Simulation summary

Compound; Symmetry; Case; Functional; Result
CdP2; Pna21; -1% uniaxial strain along [010]; r²SCAN; "longest distance from Cd to its first shell of neighbours 2.609 Å; mean transverse strain 0.328 %"
CdGaAlSSe3; P1, triclinic; ε_biax = -2% in the (001) plane; HSE06; "longest distance from Cd to its first shell of neighbours 2.640 Å; strain normal to the (001) plane 2.172 %"
CdZn3Se2Te2; Cm, monoclinic; ε_biax = +1.2% in the (001) plane; HSE06; "longest distance from Cd to its first shell of neighbours 2.819 Å; strain normal to the (001) plane -1.183 %"
Mg2CdZnO4; Cm, monoclinic; ε_biax = +0.5% in the (001) plane; r²SCAN; "longest distance from Cd to its first shell of neighbours 2.182 Å; strain normal to the (001) plane -0.547 %"